| Crystal | Space group | Case | Functional | Remark | Result |
|---|---|---|---|---|---|
| Nb4Si3GeTe4 | I-42m | - | HSE06+D3(BJ) | doubtful: it includes the strain energy of another functional's geometry | ΔH$_{f}$ -0.6 eV/atom |
| Li$_{2}$LaBiTe$_{4}$ | No. 10 | - | DFT-HSE06 | - | ⟨d⟩ from the La site to its 6 NNs 3.211 Å |
| CuInGe$_{2}$O$_{6}$ | No. 146 | - | DFT (LDA) | - | calculated E$_{gap}$ 0.0 eV |
| In$_{2}$GaAl$_{2}$N$_{5}$ | No. 160 | +2% uniaxial strain along [1-100], other dimensions held | DFT-HSE06 | - | calculated minimum direct energy gap 1.851 eV |
| HfTiSn$_{2}$C$_{4}$ | No. 156 | -1% biaxial strain in the (11-20) plane | DFT-r2SCAN | - | static dielectric constant κ 17 |
| ordered YP$_{0.25}$Sb$_{0.75}$ | No. 65 | on the lattice of Sc4PSb3 | DFT (LDA) | - | density of states within about 0.2 eV of the Fermi energy 0.156 states/eV per atom |
| Al$_{2}$BAs$_{3}$ | No. 156 | - | HSEsol | - | calculated E$_{gap}$ 1.2 eV |
| ScZrRuIr | No. 216 | - | DFT-r2SCAN | - | density of states within about 0.2 eV of the Fermi energy 0.235 states/eV per atom |
| SiO$_{2}$ | No. 14 | - | DFT-PBEsol | - | softest optical mode frequency at q = 0 (negative if unstable) 17.92 cm⁻¹ |
| RuNiSi$_{2}$ | No. 99 | - | PET-OMat-S (machine-learned potential) | without LO-TO splitting | maximum zone-center phonon frequency (no LO-TO splitting) 386 cm⁻¹ |
| Si$_{5}$C | No. 119 | - | mBEEF | - | density of states within about 0.2 eV of the Fermi energy 0.027 states/eV per atom |
| Ra$_{2}$ZrSnO$_{6}$ | No. 225 | - | DFT-PBEsol | - | softest optical mode frequency at q = 0 (negative if unstable) 92.58 cm⁻¹; direction-averaged optical dielectric constant 4.801; orientationally averaged refractive index in the long-wavelength limit 2.191; birefringence (n$_{e}$ − n$_{o}$) 0.000 |
| Ca4Sn2Te3Se3 | C2/m | - | PET-OMat-S (machine-learned potential) | - | average volume per atom 30 Å^3/atom |
| Sc$_{4}$Au$_{3}$Tl | No. 166 | at 3 GPa | MACE-MPA-0 (machine-learned potential) | - | softest optical mode frequency at q = 0 (negative if unstable) 24.70 cm⁻¹ |
| HfTa$_{2}$Nb$_{3}$C$_{6}$ | No. 99 | - | DFT-PBEsol | - | electrical resistivity at 300 K 21 micro-ohm cm |
| ZrNiCu | No. 107 | on the lattice of TiNiCu | DFT-PBEsol | without LO-TO splitting | maximum zone-center phonon frequency (no LO-TO splitting) 302 cm⁻¹ |